Relaxed structures from a DFT study of these cases:
- a Ge dangling bond (backed by three Ge) with added Cl near the interface of GeO2 on Ge(001)
- a Ge dangling bond (backed by three Ge) near the interface of GeO2 on Ge(001)

They can include metastable forms and reference structures, such as a clean host or a free molecule. Learned potentials proposed many of the starting structures, and made any amorphous part.

A periodic cell (ClGe124H5O63), relaxed in HSE06:
193
Lattice="11.3532 0 0 0 11.3532 0 0.4811 -0.3806 28.5721" pbc="T T T"
H 4.401 9.342 0.123
O 4.949 4.898 0.163
O 5.743 0.522 0.588
Cl 10.722 5.99 0.776
O 3.135 2.85 0.858
O 8.48 8.304 0.872
Ge 7.157 1.315 1.312
Ge 2.071 7.471 1.266
Ge 9.752 9.464 1.347
Ge 1.965 1.649 1.443
Ge 4.248 4.05 1.546
Ge 3.877 9.2 1.534
Ge 9.883 4.179 1.709
Ge 7.416 7.11 1.69
Ge 0.207 8.391 2.659
Ge 3.032 11.192 2.746
Ge 8.592 11.19 2.67
Ge 0.187 2.748 2.786
Ge 5.889 2.783 2.833
Ge 2.921 5.669 2.765
Ge 5.717 8.353 2.907
Ge 8.609 5.601 3.171
Ge 10.035 1.278 4.115
Ge 4.467 1.269 4.18
Ge 1.532 4.23 4.211
Ge 1.488 9.889 4.169
Ge 7.178 9.862 4.195
Ge 4.357 6.923 4.315
Ge 10.21 7.047 4.277
Ge 7.149 4.145 4.413
Ge 2.993 2.737 5.545
Ge 8.669 2.69 5.638
Ge 2.923 8.44 5.604
Ge 8.664 8.456 5.584
Ge 11.431 11.261 5.611
Ge 0.169 5.587 5.713
Ge 5.832 11.257 5.674
Ge 5.731 5.553 5.779
Ge 1.542 1.339 6.977
Ge 7.247 7.027 7.023
Ge 4.378 9.826 7.033
Ge 7.257 1.301 7.087
Ge 4.335 4.098 7.117
Ge 10.073 4.139 7.054
Ge 1.579 7.01 7.096
Ge 10.041 9.845 7.066
Ge 2.953 -0.085 8.405
Ge 8.643 5.586 8.426
Ge 8.652 -0.106 8.517
Ge 0.157 2.732 8.454
Ge 5.818 2.711 8.484
Ge 2.965 5.568 8.52
Ge 5.82 8.42 8.452
Ge 11.472 8.413 8.467
Ge 7.239 4.178 9.85
Ge 1.569 9.838 9.839
Ge 4.365 1.297 9.864
Ge 10.105 1.318 9.893
Ge 1.541 4.138 9.918
Ge 4.429 6.989 9.89
Ge 10.047 6.981 9.876
Ge 7.213 9.826 9.913
Ge 8.682 2.789 11.25
Ge 5.75 -0.116 11.293
Ge 11.531 -0.126 11.281
Ge 2.991 2.719 11.317
Ge 5.827 5.551 11.302
Ge 11.462 5.567 11.295
Ge 3.001 8.441 11.261
Ge 8.64 8.394 11.312
Ge 7.182 1.395 12.573
Ge 1.571 7.007 12.632
Ge 1.605 1.25 12.726
Ge 4.403 4.155 12.74
Ge 10.078 4.157 12.75
Ge 7.216 6.968 12.732
Ge 10.114 9.811 12.687
Ge 4.362 9.832 12.774
Ge 8.61 -0.031 13.884
Ge 5.835 2.723 14.139
Ge 11.549 2.682 14.082
Ge 2.947 5.608 14.083
Ge 5.765 8.366 14.146
Ge 11.574 8.385 14.117
Ge 8.659 5.598 14.161
Ge 2.973 -0.124 14.276
Ge 7.304 9.857 15.303
Ge 10.044 1.247 15.372
Ge 1.613 4.112 15.482
Ge 10.174 6.96 15.544
Ge 4.508 1.26 15.639
Ge 7.244 4.162 15.561
Ge 4.26 7.021 15.613
Ge 1.546 9.76 15.723
Ge 9.165 8.939 16.548
Ge 10.882 10.758 16.704
Ge 8.929 2.881 16.785
Ge 6.019 -0.225 16.885
Ge 3.326 3.028 16.896
Ge 11.34 5.26 16.875
Ge 5.628 5.457 16.869
O 10.074 4.107 17.288
Ge 2.944 8.386 17.281
O 4.489 4.238 17.482
H 6.904 0.627 17.794
H 0.584 5.622 18.213
O 6.364 6.433 18.159
O 8.437 8.798 18.164
O 10.82 0.115 18.338
O 8.459 2.179 18.342
O 2.536 2.464 18.372
Ge 4.698 9.727 18.374
O 2.106 7.38 18.552
O 3.991 -0.247 19.227
O 10.685 7.436 19.341
O 6.768 3.941 19.576
O 5.527 8.745 19.599
O 1.117 9.656 19.622
Ge 6.36 7.219 19.721
Ge 9.216 8.358 19.654
Ge 8.267 3.054 19.83
Ge 0.971 7.928 19.78
Ge 11.115 10.729 19.878
Ge 2.637 2.974 20.034
O 9.661 4.029 20.186
O 3.869 4.181 20.244
O 1.139 3.748 20.43
O 7.963 7.443 20.419
O 9.753 9.8 20.49
Ge 5.513 4.428 20.711
Ge 4.027 0.255 20.883
O 11.615 0.619 20.944
O 5.633 6.153 20.91
O 2.948 1.603 21.056
O 8.059 1.958 21.166
O 5.647 0.728 21.318
Ge 10.992 3.858 21.299
O 1.253 7.515 21.45
O 3.591 10.236 21.843
Ge 6.595 1.947 22.112
O 5.874 3.54 22.169
O 10.972 5.328 22.194
O 10.705 2.635 22.489
Ge 11.339 1.025 22.612
O 5.78 8.426 22.563
Ge 0.491 6.683 22.797
Ge 4.507 9.513 23.128
O 10.195 -0.089 23.256
O 1.432 0.95 23.579
O 3.348 3.002 23.707
O 7.776 6.424 23.708
O 10.524 7.498 23.652
O 6.988 1.574 23.751
Ge 6.195 7.191 23.756
O 4.753 6.169 23.944
O 1.802 6.253 23.873
O 3.294 8.64 24.014
O 5.102 10.831 24.102
H 3.938 3.562 24.218
Ge 3.273 6.974 24.514
Ge 6.605 0.135 24.647
Ge 2.09 2.205 24.597
Ge 9.292 6.699 24.637
O 7.981 10.423 24.613
Ge 9.603 -0.289 24.889
O 0.737 3.259 24.87
O 10.048 5.229 25.212
O 6.104 8.243 25.157
O 10.459 9.744 25.617
H 9.636 0.988 25.705
O 2.81 1.483 26.012
Ge 11.282 4.281 26.009
O 8.76 7.604 26.049
O 6.408 0.668 26.298
O 3.212 6.896 26.256
Ge 7.124 8.011 26.534
O 1.675 10.186 26.481
O 1.238 5.057 26.863
O 0.509 7.688 26.937
Ge 11.536 9.397 26.913
O 10.448 3.094 27.003
Ge 2.655 0.127 27.076
O 6.409 6.62 27.293
Ge 1.863 6.633 27.359
O 4.193 10.736 27.435
O 6.918 9.458 27.485
Ge 5.925 10.915 27.546
O 8.018 4.29 27.68
Ge 9.229 3.163 28.252
O 10.834 9.861 28.447
O 1.803 0.637 28.512
O 8.516 1.566 28.474
Ge 6.915 5.421 28.456
